Simulation summary

Crystal; System; Theory; Remark; Result
TiN (100), bare; "reaction [C7H8N]* + MoCl5 → Cl* + [C7H8N]MoCl4* at a full inhibitor layer of p-toluidine (bound by toluidine → C7H8N* + ½ H2; 5.6 per nm²), less one molecule per cell,, slab cell with a surface area of 1.78 nm²"; r2SCAN+rVV10; not checked against measurements; reaction energy (from the separated reactants to the separated products) 0.87 eV
amorphous HfO2 with 6.7 OH per nm²; "reaction [C4H9S]* + HfCp(OMe)3 → OMe* + [C4H9S]Hf(C5H5)(OMe)2 (HfCp(OMe)3 = (cyclopentadienyl)trimethoxohafnium) at a full inhibitor layer of butanethiol (bound by BuSH + OH* → C4H9S* + H2O; 3.3 per nm²), 1.19 nm² cell, gas at 10 Pa"; transition-state theory on rev-vdW-DF2//r2SCAN+rVV10; "not checked against measurements; from a constrained structure, not a true saddle; in the adsorbed product the ligand only bridges to the surface; one patch of a glass that a learned potential made; with estimated vibrations"; log10 of the reverse rate constant in s⁻¹ (250 °C) 12.0
SiO₂ (amorphous, dried, strained exposed Si, 1.4 free OH/nm²); "tetrakis(dimethylamido)hafnium adsorbed on a full inhibitor layer of aniline (bound by aniline → C6H6N* + H*; 1.4 per nm²), slab cell with a surface area of 1.45 nm²"; HSE06-D3(BJ)//r2SCAN+rVV10; "not checked against measurements; one patch of a glass that a learned potential made; the slab has a lower form"; molecular adsorption energy (negative if bound) -1.84 eV
bare Ru(0001); "RuO4 adsorbed on a full inhibitor layer of (dimethylamino)dimethyl(octyl)silane (bound by SiMe2(nOct)(NMe2) → SiC12H28N* + ½ H2; 1.9 per nm²), 1.57 nm² cell, gas at 10 Pa"; transition-state theory on rev-vdW-DF2//r2SCAN+rVV10; "not checked against measurements; the adsorbed precursor is ionized, so this holds only at about one per cell; the inhibitors move aside, over an unknown barrier; with estimated vibrations"; log10 of the equilibrium fractional coverage by the intact molecule, ignoring reactions (250 °C) -3.4